{"compound": "TiNb₃C₂", "space_group": "P3m1", "method": "mBEEF", "density of states within about 0.2 eV of the Fermi level [states/eV per atom]": 0.657}
{"compound": "Rh₃PtAl₄", "space_group": "P4/mmm", "method": "WC", "density of states within about 0.2 eV of the Fermi level [states/eV per atom]": 0.437}
{"compound": "Ca4CdAs", "space_group": "P4/mmm", "method": "HISS", "density of states within about 0.2 eV of the Fermi level [states/eV per atom]": 0.300}
{"compound": "V4GaSiN2", "space_group": "P-6m2", "method": "HSE12", "density of states within about 0.2 eV of the Fermi level [states/eV per atom]": 0.545}
{"compound": "ZrMgSi", "space_group": "P-6m2", "system": "cell parameters taken from ZrZnSi", "method": "OFR2", "density of states within about 0.2 eV of the Fermi level [states/eV per atom]": 0.166, "mean Fermi velocity [10⁵ m/s]": 4.184}
{"compound": "WRu₃", "space_group": "Pm-3m", "method": "DFT (r2SCAN)", "density of states within about 0.2 eV of the Fermi level [states/eV per atom]": 0.850, "mean Fermi velocity [10⁵ m/s]": 5.121, "Drude plasma energy (mean over directions) [eV]": 7.639, "resistivity times mean free path, ρλ (mean over directions) [10⁻¹⁶ Ω m²]": 5.617, "energy relative to the P63/mmc structure [meV/atom]": 40.02}
{"compound": "LaHfPd₂", "space_group": "P4/mmm", "method": "rev-vdW-DF2", "density of states within about 0.2 eV of the Fermi level [states/eV per atom]": 0.906}
{"compound": "TiTaCSe₂", "space_group": "P3m1", "method": "rev-vdW-DF2", "density of states within about 0.2 eV of the Fermi level [states/eV per atom]": 0.417}
{"compound": "WRuCu₂", "space_group": "Amm2", "method": "DFT (r2SCAN)", "density of states within about 0.2 eV of the Fermi level [states/eV per atom]": 0.645}
{"compound": "SnGe₅", "space_group": "Imm2", "system": "under biaxial strain of +4.5% in the (010) plane, other dimensions fixed", "method": "LDA+SOC", "density of states within about 0.2 eV of the Fermi level [states/eV per atom]": 0.086}
{"compound": "RuSi₂", "space_group": "I4/mcm", "method": "BLYP+SOC", "density of states within about 0.2 eV of the Fermi level [states/eV per atom]": 0.429}
{"compound": "Ta₂Pd", "space_group": "P4/nmm", "system": "+0.75% [001]/[100] shear strain", "method": "rVV10", "density of states within about 0.2 eV of the Fermi level [states/eV per atom]": 0.824}
{"compound": "C49 TiSi₂", "method": "rMS-RPBEl", "density of states within about 0.2 eV of the Fermi level [states/eV per atom]": 0.257}
{"compound": "MgLaY", "space_group": "Cmcm", "method": "DFT (PBEsol)", "density of states within about 0.2 eV of the Fermi level [states/eV per atom]": 1.083, "shear modulus (Hill average) [GPa]": 20.57, "Young's modulus (Hill average) [GPa]": 51.96, "Drude plasma energy (mean over directions) [eV]": 2.977, "resistivity times mean free path, ρλ (mean over directions) [10⁻¹⁶ Ω m²]": 16.62, "Poisson's ratio (Hill average)": 0.263}
{"compound": "ScW", "space_group": "P4/nmm", "method": "DFT (PBEsol)", "density of states within about 0.2 eV of the Fermi level [states/eV per atom]": 0.822, "mean Fermi velocity [10⁵ m/s]": 3.224, "Drude plasma energy (mean over directions) [eV]": 3.685, "Drude plasma energy (in the basal plane) [eV]": 4.117, "Drude plasma energy (along c) [eV]": 2.615, "resistivity times mean free path, ρλ (mean over directions) [10⁻¹⁶ Ω m²]": 15.12}
{"compound": "Ba₂TiTaO₆", "space_group": "Fm-3m", "method": "WC", "density of states within about 0.2 eV of the Fermi level [states/eV per atom]": 0.226}
{"compound": "BaY", "space_group": "P-6m2", "method": "DFT (LDA)", "density of states within about 0.2 eV of the Fermi level [states/eV per atom]": 1.586, "mean Fermi velocity [10⁵ m/s]": 2.468}
{"compound": "CaZnGe", "space_group": "P6₃/mmc", "method": "DFT (PBEsol)", "density of states within about 0.2 eV of the Fermi level [states/eV per atom]": 0.206}
{"compound": "AuSnSb2", "space_group": "Cmmm", "method": "DFT (r2SCAN)", "density of states within about 0.2 eV of the Fermi level [states/eV per atom]": 0.435, "mean Fermi velocity [10⁵ m/s]": 9.662}
{"compound": "In₂Sb₂S₃Te₃", "space_group": "R-3m", "method": "rVV10", "remark": "doubtful", "density of states within about 0.2 eV of the Fermi level [states/eV per atom]": 0.310}
{"compound": "Nb4C3", "space_group": "I4/mmm", "system": "on the lattice of W4C3", "method": "rev-vdW-DF2", "density of states within about 0.2 eV of the Fermi level [states/eV per atom]": 0.402}
{"compound": "Sr2PdCu", "space_group": "R3m", "method": "DFT (r2SCAN)", "density of states within about 0.2 eV of the Fermi level [states/eV per atom]": 0.652, "mean Fermi velocity [10⁵ m/s]": 4.925}
{"compound": "Hf2TiAl", "space_group": "Fm-3m", "method": "DFT (PBEsol)", "density of states within about 0.2 eV of the Fermi level [states/eV per atom]": 1.248, "mean Fermi velocity [10⁵ m/s]": 2.220, "spin polarisation near the Fermi level [%]": 12.45, "shear modulus (Hill average) [GPa]": 27.27, "Young's modulus (Hill average) [GPa]": 75.68, "elastic constant C11 [GPa]": 120.1}
{"compound": "Zr4InN2S", "space_group": "P-6m2", "method": "r²SCAN+D3(BJ)-ATM", "density of states within about 0.2 eV of the Fermi level [states/eV per atom]": 0.373}